HISS run on Ca2HfPbO6 (calcium hafnium lead oxide) (P21/c), (010) face, slab thickness = 8.7 Å finished: theoretical band gap = 3.82 eV
HISS run on CsSnSb (cesium tin antimonide) (C2/m), (010) face, slab thickness = 8.9 Å finished: theoretical band gap = 0.78 eV
r2SCAN meta-GGA run on MnCo3Ga4 (P4/mmm) finished: theoretical band gap = 0.00 eV
HSE06 hybrid DFT run on La2Hf2O5Se2 (I4/mmm), (101) face, slab thickness = 8.0 Å finished: theoretical band gap = 2.84 eV
HSE06 hybrid DFT run on Rb4KH5 (R-3m), (11-20) surface, 6.2 Å film finished: theoretical band gap = 2.91 eV
HISS run on Ga4AlN3P2 (C2), (100) face, slab thickness = 7.7 Å (remark: doubtful: the cells may differ in a second way, such as a distortion that only some of them made, so their differences needn't come from the stated change) finished: theoretical band gap = 1.84 eV
DFT (PBEsol) run on CsRbLa2O4 (cesium rubidium lanthanum oxide) (P-6m2), (11-20) face, slab thickness = 3.7 Å finished: theoretical band gap = 2.04 eV
DFT (PBEsol) run on MnFe2Ni3 intermetallic (P4/mmm) finished: theoretical band gap = 0.00 eV
r2SCAN meta-GGA run on Cu4MnTe4 (I-42m), (001) surface, 5.9 Å film finished: theoretical band gap = 0.00 eV
BEEF-vdW run on La3PAs2 (Immm), (001) face, slab thickness = 6.4 Å finished: theoretical band gap = 0.00 eV
rev-vdW-DF2 run on Sn2Ge2STe3 (Pm) finished: theoretical band gap = 0.30 eV
DFT (PBEsol) run on ZnInAsTe (R3m), (11-20) face, slab thickness = 8.6 Å finished: theoretical band gap = 1.08 eV
r2SCAN meta-GGA run on LaRuAsO (P4/nmm) finished: theoretical band gap = 0.00 eV
r2SCAN+SOC run on HfRhAs (hafnium rhodium arsenide) (Pnma), (010) face, slab thickness = 7.8 Å finished: theoretical band gap = 0.00 eV
HSE06 hybrid DFT run on antifluorite Ca2Sn, (110) face, slab thickness = 10.6 Å finished: theoretical band gap = 0.98 eV; vs experiment: bulk Ca2Sn (Pnma): band gap 0.9 eV (298 K, from conductivity slope or optical absorption edge, not stated which)
DFT (PBEsol) run on Rh5Zn4Si (rhodium zinc silicide) (P4/mmm), (101) face, slab thickness = 5.8 Å finished: theoretical band gap = 0.00 eV
HSE06@PBE run on Ag6AsPO6 (R3) finished: theoretical band gap = 2.32 eV
rVV10 run on SnTeS4 (C2/m), 2D sheet, 2-layer finished: theoretical band gap = 0.69 eV
r2SCAN+SOC run on CaAu4Ag2 intermetallic (I4/mmm), (101) face, slab thickness = 12.8 Å finished: theoretical band gap = 0.00 eV
DFT (PBEsol) run on Y2Rh3Si (P63/mmc), (10-10) surface, 4.7 Å film finished: theoretical band gap = 0.00 eV
DFT-LDA run on NbSn2 intermetallic (I4/mcm), (100) face, slab thickness = 10.3 Å finished: theoretical band gap = 0.00 eV; vs experiment: bulk NbSn2 (Fddd): band gap 0 eV (a metal, no gap)
DFT (PBEsol) run on PdAuAgCu intermetallic (P4mm), (110) face, slab thickness = 4.0 Å finished: theoretical band gap = 0.00 eV
HSEsol run on Li2PbO3 (lithium lead oxide) (C2/c), (010) face, slab thickness = 4.6 Å finished: theoretical band gap = 2.49 eV
HSE06 hybrid DFT run on GaAl4As2Sb3 (I-4m2) finished: theoretical band gap = 1.58 eV
HISS run on Sr4SbBr5 (C2/m), (010) face, slab thickness = 9.2 Å finished: theoretical band gap = 1.78 eV
sX-LDA run on Mg2Si (P4/nmm), (100) surface, 4.1 Å film (remark: doubtful) finished: theoretical band gap = 0.21 eV; vs experiment: bulk Mg2Si (antifluorite, Fm-3m): band gap 0.77 eV (0 K)
r2SCAN meta-GGA run on Mn2Ge (manganese germanide) (I4/mmm), (001) face, slab thickness = 6.1 Å finished: theoretical band gap = 0.00 eV
HSE06 hybrid DFT run on InGaAs2 (indium gallium arsenide) (I-42d), (110) face, slab thickness = 8.3 Å finished: theoretical band gap = 1.67 eV; vs experiment: Ga0.5In0.5As (alloy, F-43m): band gap 0.72 eV (polycrystal, 300 K, direct, n = 5e16 to 2.5e18 cm-3, photoconductivity)
HSE06 hybrid DFT run on Rb2NbO3F (I4mm), (100) face, slab thickness = 10.0 Å finished: theoretical band gap = 1.97 eV
TASK run on MgAcReO6 (magnesium actinium rhenium oxide) (P312), (11-20) face, slab thickness = 10.5 Å finished: theoretical band gap = 1.36 eV
AM05 run on Mn4GaAl5 intermetallic (C2/m), (100) face, slab thickness = 17.7 Å finished: theoretical band gap = 0.00 eV
DFT (PBEsol) run on Pd3Au2In2Sn intermetallic (R3m), (11-20) face, slab thickness = 8.8 Å finished: theoretical band gap = 0.00 eV